Computed values

CsPbCl$_{3}$ (R$\bar{3}$c), in the unit cell of CsPbBr$_{3}$ by r2SCAN meta-GGA → calculated energy gap 2.90 eV
ordered Ta$_{0.5}$Nb$_{0.5}$W (Imm2) by rev-vdW-DF2 → calculated energy gap 0.00 eV
CsSrInI6 (P312) by r2SCAN meta-GGA → calculated energy gap 2.27 eV
HgSnS2 (P4/mmm) by vdW-DF2 → calculated energy gap 0.00 eV